Ba2ScAgO4 [P4/mmm] by SCAN+rVV10 → cell volume per atom 17.6 Å³ per atom
Au1 Cl1 Rb2 [P4/mmm] by BEEF-vdW → electron band mass 0.41 m_e
Pt5 Zn3 [R-3m] by r²SCAN → density 16.64 g/cm³, nearest-neighbor distance averaged over all atoms 2.727 angstrom, a 5.523 angstrom, c 13.28 angstrom, ⟨d⟩ from the Zn site to its 12 NNs 2.744 angstrom
K1 Na1 O2 Tl2 [Cm] by r²SCAN → a 12.78 angstrom, lattice parameter b 3.558 angstrom, c 6.046 angstrom, density 6.318 g/cm³, nearest-neighbor distance averaged over all atoms 2.399 angstrom, angle between the a and c axes of the conventional cell 105.9 degrees
Ge1 Ti1 [Imm2], using the SnGe cell parameters by PBEsol → magnetization M 0.61 Bohr magnetons per atom
Ga4 Hf1 Pt2 Zr1 [Amm2], 12 GPa by r2SCAN-L → DOS near E<sub>F</sub> (about ±0.2 eV) 0.342 states/eV per atom
Ac1 Al1 Li2 S1 Se3 [Cm] by PET-OMat-S+D3(BJ) (machine-learned potential) (remark: without LO-TO splitting) → highest phonon wavenumber at q = 0 (without LO–TO splitting) 436 cm⁻¹
Ge1 In1 S1 Sb1 [P3m1] by PET-OMAD-S+D3(BJ) (machine-learned potential) → frequency of the lowest Γ-point optical mode (negative values denote imaginary frequencies) 40.62 cm⁻¹
Y3C [R-3m] by HSE06 → computed band gap 0.00 eV
Bi1 O1 S2 Sb1 [P4/nmm], biaxial ε<sub>∥</sub> = +1.5%, (001) plane by SevenNet-l3i5+D3(BJ) (machine-learned potential) → cell volume per atom 20.8 Å³ per atom
Ba1 Bi2 O4 [Cmcm] by HSE06 → cell volume per atom 17.3 Å³ per atom
As3 P1 Si2 Zn2 [C2], +3% equibiaxial strain in (001), other strain components zero by LDA → computed band gap 0.94 eV
LaCu4In [F-43m] by r²SCAN (remark: doubtful: the gap is so narrow that the bands may be crossed or inverted) → computed E<sub>g</sub>^dir 0.652 eV
Al1 In1 S1 Se2 [Cc] by r²SCAN → formation enthalpy -0.89 eV per atom
SrCu2GeS3Se [P1] by MS0 → hole effective mass (harmonic mean over directions) 1.135 m_e
Ba2 O6 Se1 Zn1 [Fm-3m] by PBEsol → polycrystalline shear modulus in the Voigt-Reuss-Hill approximation 57.49 GPa, isotropic Young's modulus in the Voigt–Reuss–Hill (VRH) scheme 150.5 GPa, elastic stiffness c11 166.8 GPa, elastic stiffness c12 113.6 GPa, elastic stiffness c44 95.75 GPa, ν<sub>VRH</sub> 0.309